DFT (PBE) predicts that H6OSi2 (space group Imm2) has a density of 0.72 g/cm³, an energy above competing phases of 56 meV/atom and a cohesive energy of 3.28 eV/atom.